Relaxed structures from a DFT study of these cases:
- a 2-atom W cluster on bare monoclinic WO3(001)
- a single W adatom on bare monoclinic WO3(001)
- a 3-atom W cluster on bare monoclinic WO3(001)
- a 4-atom W cluster on bare monoclinic WO3(001)
- a 5-atom W cluster on bare monoclinic WO3(001)
- a 6-atom W cluster on bare monoclinic WO3(001)

They can include metastable forms and reference structures, such as a clean host or a free molecule. Learned potentials proposed many of the starting structures, and made any amorphous part.

A slab (O96W33, net moment 1.2 μB), relaxed in PBEsol with the first 64 atoms held:
129
Lattice="10.4162 0 0 -0.0416 10.4161 0 0 0 34.3" pbc="T T F"
O 4.424 1.112 2
O 9.318 1.441 2.007
O 9.612 6.32 2
O 4.089 6.649 2.007
W 4.149 1.048 3.661
W 9.276 1.123 3.662
O 8.126 4.812 3.746
O 2.88 4.854 3.699
W 4.048 6.331 3.662
W 9.336 6.256 3.661
O 2.897 10.02 3.746
O 8.067 10.062 3.699
O 2.665 2.281 3.782
O 5.56 5.126 3.781
O 7.852 7.489 3.782
O 0.332 10.335 3.781
O 7.857 2.3 4.171
O 0.109 2.528 4.24
O 5.28 2.56 4.194
O 0.368 5.108 4.168
O 2.628 7.508 4.171
O 5.297 7.736 4.24
O 0.051 7.768 4.194
O 5.555 10.316 4.168
W 1.564 3.659 4.407
W 6.673 3.763 4.408
W 6.751 8.867 4.407
W 1.444 8.971 4.408
O 9.296 0.739 5.964
O 3.805 1.02 5.976
O 4.067 5.947 5.964
O 8.992 6.228 5.976
O 1.916 3.687 6.095
O 6.723 4.072 6.104
O 7.103 8.895 6.095
O 1.494 9.28 6.104
W 4.214 0.994 7.665
W 9.344 1.102 7.664
O 0.459 2.131 7.727
O 5.624 2.179 7.666
O 8.207 2.538 7.728
O 0.05 4.708 7.725
W 9.402 6.202 7.665
W 4.115 6.31 7.664
O 5.646 7.339 7.727
O 0.395 7.387 7.666
O 2.978 7.746 7.728
O 5.237 9.916 7.725
O 3.039 2.491 8.233
O 5.211 4.751 8.222
O 2.626 5.152 8.223
O 8.226 7.699 8.233
O -0.018 9.959 8.222
O 7.813 10.36 8.223
W 1.601 3.622 8.293
W 6.707 3.694 8.293
O 7.883 5.107 8.284
W 6.788 8.83 8.293
W 1.478 8.902 8.293
O 2.654 10.315 8.284
O 4.554 1.029 9.857
O 9.432 1.367 9.868
O 9.741 6.237 9.857
O 4.203 6.575 9.868
O 1.223 3.589 10.017
O 1.494 8.499 10.005
O 6.407 8.8 10.019
O 6.738 3.321 10.063
W 4.209 0.968 11.557
W 9.429 1.008 11.565
O 2.742 2.147 11.621
O 3.029 4.75 11.561
W 4.149 6.238 11.57
W 9.439 6.223 11.567
O 7.928 7.334 11.62
O 3.048 9.9 11.627
O 8.219 9.979 11.572
O 0.454 10.296 11.681
O 8.272 4.716 11.771
O 5.665 5.062 11.775
W 6.787 3.59 12.048
O 7.957 2.131 12.141
O 0.46 5.088 12.117
O 2.708 7.332 12.087
O 0.068 7.694 12.108
W 6.794 8.795 12.114
O 5.617 10.282 12.136
O 0.146 2.434 12.198
O 5.313 2.458 12.155
W 1.615 3.591 12.154
O 5.328 7.625 12.189
W 1.563 8.831 12.181
O 3.627 0.939 13.691
O 4.025 5.768 13.725
O 9.457 0.539 13.778
O 9.086 6.219 13.795
O 7.239 8.796 13.82
O 2.005 3.608 13.891
O 1.601 9.082 13.917
O 6.826 3.846 14.028
W 4.128 0.771 15.33
O 5.465 7.551 15.252
O 5.474 10.05 15.257
W 4.183 6.304 15.358
W 9.496 0.845 15.468
W 9.381 6.244 15.489
O 0.424 2.218 15.572
O 0.42 4.986 15.637
O 5.489 2.091 15.683
O 2.83 7.424 15.807
O 8.273 2.226 15.868
W 7.072 3.626 15.858
O 0.195 7.544 15.881
W 6.783 8.794 16.006
W 1.523 3.59 16.11
O 8.033 7.402 16.084
O 8.111 10.106 16.09
O 3.168 2.319 16.227
O 5.558 5.259 16.242
O 2.954 10.077 16.216
O 3.175 4.829 16.324
O 8.355 4.882 16.317
O 0.271 10.154 16.28
W 1.551 8.76 16.397
W 4.696 3.557 16.676
O 6.361 3.364 17.632
O 6.206 8.817 17.608
O 1.236 3.548 17.784
O 1.618 8.512 18.067

A slab (O96W33, net moment 1.2 μB), relaxed in rev-vdW-DF2 with the first 64 atoms held:
129
Lattice="10.4162 0 0 -0.0416 10.4161 0 0 0 34.3" pbc="T T F"
O 4.424 1.112 2
O 9.318 1.441 2.007
O 9.612 6.32 2
O 4.089 6.649 2.007
W 4.149 1.048 3.661
W 9.276 1.123 3.662
O 8.126 4.812 3.746
O 2.88 4.854 3.699
W 4.048 6.331 3.662
W 9.336 6.256 3.661
O 2.897 10.02 3.746
O 8.067 10.062 3.699
O 2.665 2.281 3.782
O 5.56 5.126 3.781
O 7.852 7.489 3.782
O 0.332 10.335 3.781
O 7.857 2.3 4.171
O 0.109 2.528 4.24
O 5.28 2.56 4.194
O 0.368 5.108 4.168
O 2.628 7.508 4.171
O 5.297 7.736 4.24
O 0.051 7.768 4.194
O 5.555 10.316 4.168
W 1.564 3.659 4.407
W 6.673 3.763 4.408
W 6.751 8.867 4.407
W 1.444 8.971 4.408
O 9.296 0.739 5.964
O 3.805 1.02 5.976
O 4.067 5.947 5.964
O 8.992 6.228 5.976
O 1.916 3.687 6.095
O 6.723 4.072 6.104
O 7.103 8.895 6.095
O 1.494 9.28 6.104
W 4.214 0.994 7.665
W 9.344 1.102 7.664
O 0.459 2.131 7.727
O 5.624 2.179 7.666
O 8.207 2.538 7.728
O 0.05 4.708 7.725
W 9.402 6.202 7.665
W 4.115 6.31 7.664
O 5.646 7.339 7.727
O 0.395 7.387 7.666
O 2.978 7.746 7.728
O 5.237 9.916 7.725
O 3.039 2.491 8.233
O 5.211 4.751 8.222
O 2.626 5.152 8.223
O 8.226 7.699 8.233
O -0.018 9.959 8.222
O 7.813 10.36 8.223
W 1.601 3.622 8.293
W 6.707 3.694 8.293
O 7.883 5.107 8.284
W 6.788 8.83 8.293
W 1.478 8.902 8.293
O 2.654 10.315 8.284
O 4.554 1.029 9.857
O 9.432 1.367 9.868
O 9.741 6.237 9.857
O 4.203 6.575 9.868
O 1.187 3.591 10.017
O 1.497 8.466 10.005
O 6.375 8.803 10.02
O 6.741 3.286 10.066
O 3.056 4.701 11.53
O 8.245 9.934 11.543
W 4.18 0.97 11.558
W 9.448 0.973 11.564
O 2.692 2.1 11.587
W 4.164 6.202 11.569
W 9.411 6.227 11.569
O 7.88 7.29 11.593
O 3.091 9.843 11.629
O 0.5 10.306 11.654
O 8.311 4.661 11.769
O 5.708 5.079 11.754
W 6.797 3.555 12.06
O 2.681 7.267 12.128
O 0.026 7.717 12.132
W 6.771 8.803 12.126
O 7.924 2.069 12.178
O 0.111 2.441 12.24
O 5.271 2.484 12.176
W 1.592 3.597 12.163
O 0.481 5.114 12.155
O 5.293 7.64 12.223
W 1.578 8.794 12.196
O 5.64 10.312 12.174
O 3.562 0.943 13.711
O 4.046 5.673 13.744
O 9.483 0.427 13.79
O 9.017 6.213 13.81
O 7.284 8.775 13.819
O 2.046 3.59 13.885
O 1.61 9.094 13.927
O 6.823 3.859 14.047
O 5.477 7.515 15.209
O 5.468 10.028 15.193
W 4.114 0.748 15.338
W 4.192 6.265 15.366
W 9.512 0.798 15.474
O 0.452 2.182 15.519
W 9.368 6.238 15.5
O 0.431 4.976 15.591
O 5.485 2.061 15.705
O 8.295 2.208 15.822
O 2.83 7.394 15.789
W 7.091 3.612 15.877
O 0.19 7.547 15.864
W 6.761 8.782 16.012
W 1.51 3.569 16.117
O 8.016 7.384 16.138
O 8.099 10.092 16.129
O 3.162 2.296 16.273
O 5.563 5.254 16.317
O 2.979 10.042 16.276
O 3.173 4.8 16.369
O 8.382 4.859 16.369
W 1.561 8.727 16.446
O 0.283 10.141 16.358
W 4.709 3.528 16.731
O 6.114 8.819 17.595
O 6.396 3.31 17.66
O 1.142 3.525 17.782
O 1.629 8.422 18.113

A slab (O96W34, net moment 1.9 μB), relaxed in r2SCAN+rVV10 with the first 64 atoms held:
130
Lattice="10.4162 0 0 -0.0416 10.4161 0 0 0 34.3" pbc="T T F"
O 4.424 1.112 2
O 9.318 1.441 2.007
O 9.612 6.32 2
O 4.089 6.649 2.007
W 4.149 1.048 3.661
W 9.276 1.123 3.662
O 8.126 4.812 3.746
O 2.88 4.854 3.699
W 4.048 6.331 3.662
W 9.336 6.256 3.661
O 2.897 10.02 3.746
O 8.067 10.062 3.699
O 2.665 2.281 3.782
O 5.56 5.126 3.781
O 7.852 7.489 3.782
O 0.332 10.335 3.781
O 7.857 2.3 4.171
O 0.109 2.528 4.24
O 5.28 2.56 4.194
O 0.368 5.108 4.168
O 2.628 7.508 4.171
O 5.297 7.736 4.24
O 0.051 7.768 4.194
O 5.555 10.316 4.168
W 1.564 3.659 4.407
W 6.673 3.763 4.408
W 6.751 8.867 4.407
W 1.444 8.971 4.408
O 9.296 0.739 5.964
O 3.805 1.02 5.976
O 4.067 5.947 5.964
O 8.992 6.228 5.976
O 1.916 3.687 6.095
O 6.723 4.072 6.104
O 7.103 8.895 6.095
O 1.494 9.28 6.104
W 4.214 0.994 7.665
W 9.344 1.102 7.664
O 0.459 2.131 7.727
O 5.624 2.179 7.666
O 8.207 2.538 7.728
O 0.05 4.708 7.725
W 9.402 6.202 7.665
W 4.115 6.31 7.664
O 5.646 7.339 7.727
O 0.395 7.387 7.666
O 2.978 7.746 7.728
O 5.237 9.916 7.725
O 3.039 2.491 8.233
O 5.211 4.751 8.222
O 2.626 5.152 8.223
O 8.226 7.699 8.233
O -0.018 9.959 8.222
O 7.813 10.36 8.223
W 1.601 3.622 8.293
W 6.707 3.694 8.293
O 7.883 5.107 8.284
W 6.788 8.83 8.293
W 1.478 8.902 8.293
O 2.654 10.315 8.284
O 4.554 1.029 9.857
O 9.432 1.367 9.868
O 9.741 6.237 9.857
O 4.203 6.575 9.868
O 6.736 3.288 10.004
O 1.171 3.579 9.977
O 1.5 8.467 9.977
O 6.392 8.789 9.998
O 3.004 4.735 11.497
W 4.182 1.007 11.555
W 9.446 0.959 11.553
O 2.718 2.148 11.569
W 4.17 6.166 11.552
W 9.415 6.24 11.564
O 7.918 7.34 11.62
O 3.057 9.888 11.593
O 8.21 9.938 11.561
O 8.279 4.696 11.675
O 5.673 5.05 11.731
O 0.465 10.259 11.66
O 7.95 2.092 12.105
O 5.319 2.467 12.126
W 6.838 3.564 12.116
O 0.439 5.078 12.104
O 2.734 7.316 12.116
O 0.091 7.685 12.145
W 6.757 8.804 12.142
O 5.628 10.275 12.13
O 0.132 2.402 12.202
W 1.569 3.598 12.163
O 5.343 7.612 12.211
W 1.619 8.805 12.206
O 3.657 0.972 13.648
O 9.415 0.472 13.749
O 4 5.672 13.694
O 9.013 6.16 13.784
O 1.952 3.636 13.865
O 7.23 8.786 13.884
O 1.704 9.15 13.928
O 6.916 3.816 13.952
O 5.06 9.639 15.147
W 4.052 0.988 15.34
O 5.74 1.871 15.343
W 9.575 0.852 15.415
W 4.125 5.998 15.369
O 5.726 7.054 15.414
O 0.485 2.099 15.487
W 9.419 6.229 15.456
O 0.46 7.364 15.535
O 3.147 7.548 15.711
O 8.32 2.249 15.764
O 0.141 4.783 15.803
W 6.716 8.547 15.824
W 6.899 3.662 15.888
O 5.333 4.622 15.946
O 3.099 2.379 15.987
W 1.542 3.567 16.181
O 2.774 5.027 16.177
O 8.047 4.984 16.24
O 8.34 7.524 16.199
W 1.662 8.676 16.206
O 0.225 9.981 16.154
O 7.965 10.211 16.25
O 3.023 10.172 16.472
W 6.593 0.966 16.885
W 5.005 9.554 17.191
O 6.536 2.85 17.522
O 1.298 3.352 17.838
O 6.326 8.35 17.786
O 1.617 8.3 17.853

A slab (O96W34), relaxed in r2SCAN+rVV10 with the first 64 atoms held:
130
Lattice="10.4162 0 0 -0.0416 10.4161 0 0 0 34.3" pbc="T T F"
O 4.424 1.112 2
O 9.318 1.441 2.007
O 9.612 6.32 2
O 4.089 6.649 2.007
W 4.149 1.048 3.661
W 9.276 1.123 3.662
O 8.126 4.812 3.746
O 2.88 4.854 3.699
W 4.048 6.331 3.662
W 9.336 6.256 3.661
O 2.897 10.02 3.746
O 8.067 10.062 3.699
O 2.665 2.281 3.782
O 5.56 5.126 3.781
O 7.852 7.489 3.782
O 0.332 10.335 3.781
O 7.857 2.3 4.171
O 0.109 2.528 4.24
O 5.28 2.56 4.194
O 0.368 5.108 4.168
O 2.628 7.508 4.171
O 5.297 7.736 4.24
O 0.051 7.768 4.194
O 5.555 10.316 4.168
W 1.564 3.659 4.407
W 6.673 3.763 4.408
W 6.751 8.867 4.407
W 1.444 8.971 4.408
O 9.296 0.739 5.964
O 3.805 1.02 5.976
O 4.067 5.947 5.964
O 8.992 6.228 5.976
O 1.916 3.687 6.095
O 6.723 4.072 6.104
O 7.103 8.895 6.095
O 1.494 9.28 6.104
W 4.214 0.994 7.665
W 9.344 1.102 7.664
O 0.459 2.131 7.727
O 5.624 2.179 7.666
O 8.207 2.538 7.728
O 0.05 4.708 7.725
W 9.402 6.202 7.665
W 4.115 6.31 7.664
O 5.646 7.339 7.727
O 0.395 7.387 7.666
O 2.978 7.746 7.728
O 5.237 9.916 7.725
O 3.039 2.491 8.233
O 5.211 4.751 8.222
O 2.626 5.152 8.223
O 8.226 7.699 8.233
O -0.018 9.959 8.222
O 7.813 10.36 8.223
W 1.601 3.622 8.293
W 6.707 3.694 8.293
O 7.883 5.107 8.284
W 6.788 8.83 8.293
W 1.478 8.902 8.293
O 2.654 10.315 8.284
O 4.554 1.029 9.857
O 9.432 1.367 9.868
O 9.741 6.237 9.857
O 4.203 6.575 9.868
O 6.743 3.295 10.004
O 1.192 3.612 9.993
O 1.479 8.483 9.994
O 6.433 8.782 10.015
O 2.724 2.202 11.516
W 4.195 1.006 11.552
W 9.418 1.009 11.564
O 3.003 4.748 11.588
W 4.178 6.208 11.559
W 9.443 6.202 11.556
O 3.016 9.88 11.583
O 8.2 9.942 11.622
O 8.294 4.704 11.693
O 5.675 5.047 11.694
O 7.938 7.318 11.711
O 0.428 10.255 11.722
O 7.949 2.12 12.101
O 5.326 2.466 12.141
W 6.819 3.608 12.144
O 0.444 5.066 12.131
O 2.722 7.332 12.115
O 0.083 7.664 12.133
W 6.791 8.786 12.149
O 0.154 2.415 12.176
W 1.606 3.585 12.164
O 5.342 7.623 12.177
W 1.582 8.81 12.166
O 5.613 10.252 12.151
O 3.473 0.994 13.49
O 4.159 5.748 13.668
O 9.395 0.611 13.77
O 7.226 8.65 13.944
O 1.891 3.595 13.964
O 6.986 3.939 13.963
O 1.549 9.019 13.993
O 9.172 6.122 14.094
W 4.469 0.903 14.936
O 5.898 1.997 14.917
O 5.338 9.767 14.91
W 4.201 6.05 15.352
W 9.46 0.856 15.464
O 0.532 2.053 15.636
O 3.029 7.524 15.569
O 3.421 2.415 15.74
O 5.622 7.215 15.661
W 9.329 6.111 15.784
O 2.925 10.298 15.81
O 8.365 2.332 15.896
W 6.837 3.474 15.867
O 5.314 4.644 15.901
W 6.767 8.734 15.857
W 1.633 3.522 16.001
O 2.782 5.04 16.045
W 1.602 8.707 15.975
O 7.948 10.202 15.99
O 0.389 7.311 16.128
O 0.158 9.958 16.135
O 0.179 4.664 16.176
O 8.144 7.541 16.33
O 7.958 4.89 16.364
O 5.757 9.348 17.346
O 6.028 2.697 17.391
W 3.975 10.165 17.43
W 4.148 2.136 17.504
O 2.178 3 17.653
O 2.261 9 17.666

A slab (O96W34, net moment 1.9 μB), relaxed in r2SCAN+rVV10 with the first 64 atoms held:
130
Lattice="10.4162 0 0 -0.0416 10.4161 0 0 0 34.3" pbc="T T F"
O 4.424 1.112 2
O 9.318 1.441 2.007
O 9.612 6.32 2
O 4.089 6.649 2.007
W 4.149 1.048 3.661
W 9.276 1.123 3.662
O 8.126 4.812 3.746
O 2.88 4.854 3.699
W 4.048 6.331 3.662
W 9.336 6.256 3.661
O 2.897 10.02 3.746
O 8.067 10.062 3.699
O 2.665 2.281 3.782
O 5.56 5.126 3.781
O 7.852 7.489 3.782
O 0.332 10.335 3.781
O 7.857 2.3 4.171
O 0.109 2.528 4.24
O 5.28 2.56 4.194
O 0.368 5.108 4.168
O 2.628 7.508 4.171
O 5.297 7.736 4.24
O 0.051 7.768 4.194
O 5.555 10.316 4.168
W 1.564 3.659 4.407
W 6.673 3.763 4.408
W 6.751 8.867 4.407
W 1.444 8.971 4.408
O 9.296 0.739 5.964
O 3.805 1.02 5.976
O 4.067 5.947 5.964
O 8.992 6.228 5.976
O 1.916 3.687 6.095
O 6.723 4.072 6.104
O 7.103 8.895 6.095
O 1.494 9.28 6.104
W 4.214 0.994 7.665
W 9.344 1.102 7.664
O 0.459 2.131 7.727
O 5.624 2.179 7.666
O 8.207 2.538 7.728
O 0.05 4.708 7.725
W 9.402 6.202 7.665
W 4.115 6.31 7.664
O 5.646 7.339 7.727
O 0.395 7.387 7.666
O 2.978 7.746 7.728
O 5.237 9.916 7.725
O 3.039 2.491 8.233
O 5.211 4.751 8.222
O 2.626 5.152 8.223
O 8.226 7.699 8.233
O -0.018 9.959 8.222
O 7.813 10.36 8.223
W 1.601 3.622 8.293
W 6.707 3.694 8.293
O 7.883 5.107 8.284
W 6.788 8.83 8.293
W 1.478 8.902 8.293
O 2.654 10.315 8.284
O 4.554 1.029 9.857
O 9.432 1.367 9.868
O 9.741 6.237 9.857
O 4.203 6.575 9.868
O 6.707 3.251 9.973
O 1.235 3.537 9.987
O 1.51 8.485 10.004
O 6.45 8.746 10.009
O 8.289 4.647 11.531
W 4.254 0.98 11.567
W 9.431 1.028 11.569
O 3.076 4.721 11.561
W 9.424 6.116 11.565
W 4.224 6.189 11.56
O 8.25 9.924 11.595
O 2.753 2.104 11.702
O 5.718 5.075 11.668
O 3.06 9.9 11.668
O 0.453 10.261 11.702
O 7.966 7.311 11.832
O 0.527 5.055 11.991
O 5.671 10.282 12.003
O 7.948 2.102 12.081
O 2.749 7.322 12.138
O 0.116 7.643 12.139
W 1.571 8.779 12.105
O 0.155 2.42 12.192
O 5.316 2.475 12.163
W 1.654 3.574 12.192
W 6.817 3.593 12.207
O 5.36 7.634 12.203
W 6.821 8.807 12.157
O 9.217 5.698 13.649
O 4.2 5.63 13.724
O 9.311 0.64 13.78
O 4.001 0.821 13.834
O 1.979 3.614 13.909
O 6.96 3.909 13.926
O 1.596 9.133 13.925
O 7.017 9.053 13.933
W 9.424 5.989 15.347
O 7.598 6.943 15.261
O 10.252 7.709 15.301
W 4.152 6.024 15.388
W 4.266 0.994 15.53
W 9.43 1.014 15.451
O 0.255 2.349 15.541
O 2.65 7.24 15.489
O 5.111 7.673 15.535
O 5.407 2.463 15.62
O 0.473 5.019 15.755
W 1.718 8.784 15.821
O 8.062 2.173 15.909
W 6.641 8.662 15.869
O 5.627 5.127 16.113
O 0.317 10.23 16.089
O 5.591 10.304 16.087
O 2.889 2.066 16.212
W 1.646 3.497 16.245
O 3.073 4.77 16.214
O 3.073 9.893 16.19
W 6.778 3.588 16.281
O 8.289 9.912 16.316
O 8.296 4.947 16.527
W 9.481 8.481 16.956
W 7.633 6.958 17.27
O 1.012 8.217 17.432
O 6.478 8.351 17.843
O 6.607 3.335 17.941
O 1.255 3.478 17.886

A slab (O96W34, net moment 1.5 μB), relaxed in r2SCAN+rVV10 with the first 64 atoms held:
130
Lattice="10.4162 0 0 -0.0416 10.4161 0 0 0 34.3" pbc="T T F"
O 4.424 1.112 2
O 9.318 1.441 2.007
O 9.612 6.32 2
O 4.089 6.649 2.007
W 4.149 1.048 3.661
W 9.276 1.123 3.662
O 8.126 4.812 3.746
O 2.88 4.854 3.699
W 4.048 6.331 3.662
W 9.336 6.256 3.661
O 2.897 10.02 3.746
O 8.067 10.062 3.699
O 2.665 2.281 3.782
O 5.56 5.126 3.781
O 7.852 7.489 3.782
O 0.332 10.335 3.781
O 7.857 2.3 4.171
O 0.109 2.528 4.24
O 5.28 2.56 4.194
O 0.368 5.108 4.168
O 2.628 7.508 4.171
O 5.297 7.736 4.24
O 0.051 7.768 4.194
O 5.555 10.316 4.168
W 1.564 3.659 4.407
W 6.673 3.763 4.408
W 6.751 8.867 4.407
W 1.444 8.971 4.408
O 9.296 0.739 5.964
O 3.805 1.02 5.976
O 4.067 5.947 5.964
O 8.992 6.228 5.976
O 1.916 3.687 6.095
O 6.723 4.072 6.104
O 7.103 8.895 6.095
O 1.494 9.28 6.104
W 4.214 0.994 7.665
W 9.344 1.102 7.664
O 0.459 2.131 7.727
O 5.624 2.179 7.666
O 8.207 2.538 7.728
O 0.05 4.708 7.725
W 9.402 6.202 7.665
W 4.115 6.31 7.664
O 5.646 7.339 7.727
O 0.395 7.387 7.666
O 2.978 7.746 7.728
O 5.237 9.916 7.725
O 3.039 2.491 8.233
O 5.211 4.751 8.222
O 2.626 5.152 8.223
O 8.226 7.699 8.233
O -0.018 9.959 8.222
O 7.813 10.36 8.223
W 1.601 3.622 8.293
W 6.707 3.694 8.293
O 7.883 5.107 8.284
W 6.788 8.83 8.293
W 1.478 8.902 8.293
O 2.654 10.315 8.284
O 4.554 1.029 9.857
O 9.432 1.367 9.868
O 9.741 6.237 9.857
O 4.203 6.575 9.868
O 6.743 3.281 10.031
O 1.169 3.588 9.995
O 1.501 8.471 9.995
O 6.39 8.798 10.021
W 9.454 0.95 11.544
W 4.168 1.01 11.544
O 3.016 4.725 11.496
W 4.175 6.157 11.544
O 2.702 2.139 11.554
W 9.405 6.245 11.554
O 7.907 7.332 11.609
O 3.069 9.878 11.59
O 8.222 9.933 11.561
O 0.481 10.269 11.65
O 8.289 4.692 11.692
O 5.684 5.053 11.717
O 7.949 2.074 12.107
O 5.304 2.469 12.13
W 6.837 3.545 12.056
W 1.552 3.603 12.131
O 0.442 5.095 12.11
O 2.726 7.298 12.107
O 0.08 7.692 12.14
W 6.736 8.812 12.095
O 5.625 10.29 12.131
O 0.119 2.409 12.204
O 5.331 7.615 12.209
W 1.622 8.79 12.172
O 3.619 0.964 13.632
O 9.427 0.447 13.743
O 4.01 5.657 13.686
O 1.952 3.63 13.838
O 9.002 6.176 13.772
O 6.912 3.814 13.934
O 7.219 8.793 13.854
O 1.706 9.13 13.903
O 5.034 9.624 15.118
W 4.043 0.985 15.313
O 5.732 1.852 15.286
W 9.595 0.846 15.402
W 4.146 5.997 15.355
W 9.419 6.227 15.437
O 5.743 7.049 15.39
O 0.482 2.099 15.459
O 0.472 7.358 15.537
O 8.313 2.228 15.736
O 0.146 4.776 15.745
O 3.167 7.557 15.703
W 6.906 3.673 15.833
W 6.731 8.556 15.78
O 3.106 2.38 15.973
O 5.329 4.618 15.955
W 1.554 3.583 16.146
O 0.23 9.97 16.143
O 2.777 5.037 16.153
O 8.053 4.984 16.218
O 8.348 7.529 16.177
W 1.677 8.661 16.185
O 7.979 10.208 16.235
O 3.027 10.164 16.464
W 6.595 0.969 16.823
W 5.014 9.541 17.157
O 6.53 2.828 17.468
O 1.293 3.374 17.802
O 1.635 8.289 17.834
O 6.332 8.354 17.756

A slab (O96W34, net moment 1 μB), relaxed in r2SCAN+rVV10 with the first 64 atoms held:
130
Lattice="10.4162 0 0 -0.0416 10.4161 0 0 0 34.3" pbc="T T F"
O 4.424 1.112 2
O 9.318 1.441 2.007
O 9.612 6.32 2
O 4.089 6.649 2.007
W 4.149 1.048 3.661
W 9.276 1.123 3.662
O 8.126 4.812 3.746
O 2.88 4.854 3.699
W 4.048 6.331 3.662
W 9.336 6.256 3.661
O 2.897 10.02 3.746
O 8.067 10.062 3.699
O 2.665 2.281 3.782
O 5.56 5.126 3.781
O 7.852 7.489 3.782
O 0.332 10.335 3.781
O 7.857 2.3 4.171
O 0.109 2.528 4.24
O 5.28 2.56 4.194
O 0.368 5.108 4.168
O 2.628 7.508 4.171
O 5.297 7.736 4.24
O 0.051 7.768 4.194
O 5.555 10.316 4.168
W 1.564 3.659 4.407
W 6.673 3.763 4.408
W 6.751 8.867 4.407
W 1.444 8.971 4.408
O 9.296 0.739 5.964
O 3.805 1.02 5.976
O 4.067 5.947 5.964
O 8.992 6.228 5.976
O 1.916 3.687 6.095
O 6.723 4.072 6.104
O 7.103 8.895 6.095
O 1.494 9.28 6.104
W 4.214 0.994 7.665
W 9.344 1.102 7.664
O 0.459 2.131 7.727
O 5.624 2.179 7.666
O 8.207 2.538 7.728
O 0.05 4.708 7.725
W 9.402 6.202 7.665
W 4.115 6.31 7.664
O 5.646 7.339 7.727
O 0.395 7.387 7.666
O 2.978 7.746 7.728
O 5.237 9.916 7.725
O 3.039 2.491 8.233
O 5.211 4.751 8.222
O 2.626 5.152 8.223
O 8.226 7.699 8.233
O -0.018 9.959 8.222
O 7.813 10.36 8.223
W 1.601 3.622 8.293
W 6.707 3.694 8.293
O 7.883 5.107 8.284
W 6.788 8.83 8.293
W 1.478 8.902 8.293
O 2.654 10.315 8.284
O 4.554 1.029 9.857
O 9.432 1.367 9.868
O 9.741 6.237 9.857
O 4.203 6.575 9.868
O 6.764 3.289 10.016
O 1.181 3.63 10.01
O 1.488 8.466 10.005
O 6.419 8.79 10.029
W 9.458 0.957 11.549
O 2.695 2.178 11.493
O 3.045 4.72 11.545
W 4.226 6.158 11.544
W 9.404 6.24 11.545
W 4.154 1.044 11.56
O 5.729 5.071 11.648
O 7.897 7.285 11.624
O 3.058 9.858 11.569
O 8.252 9.913 11.592
O 8.347 4.683 11.695
O 0.487 10.288 11.652
O 7.947 2.079 12.087
O 5.32 2.494 12.114
W 1.56 3.627 12.105
W 6.864 3.564 12.108
O 0.48 5.119 12.126
O 2.712 7.293 12.107
O 0.055 7.701 12.1
W 1.626 8.77 12.111
W 6.75 8.813 12.083
O 5.663 10.285 12.119
O 0.138 2.446 12.162
O 5.314 7.642 12.164
O 3.558 0.953 13.489
O 4.159 5.733 13.629
O 9.432 0.626 13.73
O 7.262 8.616 13.848
O 1.908 3.629 13.899
O 7.008 3.917 13.905
O 1.543 9.046 13.909
O 9.162 6.152 14.007
O 5.364 9.731 14.766
W 4.515 0.881 15.008
O 5.977 1.964 14.968
W 4.195 6.071 15.312
W 9.476 0.875 15.431
O 3.042 7.58 15.43
O 0.569 2.063 15.56
O 3.468 2.521 15.68
W 9.332 6.144 15.702
O 5.609 7.227 15.657
O 5.341 4.659 15.801
W 6.757 8.764 15.76
O 2.814 10.384 15.783
O 8.415 2.354 15.902
W 1.649 3.542 15.923
W 6.848 3.486 15.852
W 1.621 8.736 15.94
O 7.942 10.225 15.885
O 0.189 4.679 16.059
O 2.792 5.104 16.054
O 0.402 7.326 16.059
O 0.144 9.97 16.122
O 8.153 7.568 16.237
O 7.983 4.918 16.312
O 5.735 9.424 17.225
W 3.975 10.256 17.344
O 6.014 2.777 17.376
W 4.121 2.243 17.482
O 2.147 3.021 17.59
O 2.301 8.927 17.604
